DFT results

| compound | space group | method | average distance from the Sc site to its 16 nearest neighbors [Å] |
|---|---|---|---|
| intermetallic ZrScFe$_7$ | Cm | PBEsol | 2.870 |
| SrScFe4Ge4 | C2/m | PBEsol | 3.120 |